DFT results

Crystal & System & Method & Shortest bond length from Ga to the ligand's amine N [Å] & Longest bond length from Ga to the ligand's amine N [Å] & Bond length from Ga to water [Å] \\
\hline
Ga(C2H8N2)2(H2O)2³⁺ (aq) & octahedral, singlet, ligand bound by 4 amine N; ligand, in any protonation state: ethylenediamine & B3LYP-D4/C-PCM with no outer waters & 2.057 & 2.075 & 2.095 \\